compound & theory & remark & standard deviation over sites of the Fermi level, counted upwards from the conduction band minimum, at which the ion takes two electrons and parts into a neutral O vacancy and a distant ion (charge +1) [eV] \\
\hline
O-site F dopant in a-Ga$_2$O$_3$ & DFT (r2SCAN) & a learned potential made the glass; not checked against measurements & 0.22 \\